* Cd2Sn2As3N [C2]: DFT-r2SCAN ρ 5.95 g/cm³, E_compound − E_competing phases 108 meV per atom, atomisation energy per atom 2.81 eV per atom, N(EF) 0.00 per eV per atom
* Tl3Rh2Pr3 [P-62m]: DFT-r2SCAN ρ 10.14 g/cm³, E_compound − E_competing phases 23 meV per atom, N(EF) 0.65 per eV per atom
* rock-salt BaO: DFT-r2SCAN ρ 5.98 g/cm³, E_compound − E_competing phases -511 meV per atom, atomisation energy per atom 5.20 eV per atom; vs lab value: density = 5.992 g/cm³, cohesive energy = 983 kJ/mol (298 K, standard enthalpy of atomisation)
* Bi3In3Tm10 [P-62m]: DFT-r2SCAN ρ 10.02 g/cm³, E_compound − E_competing phases -21 meV per atom, N(EF) 0.43 per eV per atom
* OsTa [Pmma]: DFT-r2SCAN ρ 19.27 g/cm³, E_compound − E_competing phases 33 meV per atom, atomisation energy per atom 8.39 eV per atom, N(EF) 0.38 per eV per atom